| compound | system | functional | remark | mean energy of the 2nd-lowest spin-majority Ta d-like level in the CB above the VB edge [eV] | bottom of the second-lowest majority-spin Ta d level in the conduction band above the valence band edge [eV] | second-lowest majority-spin Ta d CB-level top, E − E_VBM [eV] | occupancy of the second-lowest spin-majority Ta d band inside the conduction band [%] | share on Ta of the second-lowest majority-spin Ta d level in the conduction band [%] |
|---|---|---|---|---|---|---|---|---|
| Ta-doped β-Ga₂O₃ (C2/m, 4.17% of Ga sites substituted, 1.6×10²¹ cm⁻³) | neutral dopants periodically arranged on Cs sites with 6-fold oxygen coordination, undoped lattice constants from r2SCAN, SOC omitted | r2SCAN | not checked against measurements | 4.77 | 4.61 | 5.00 | 0.0 | 69 |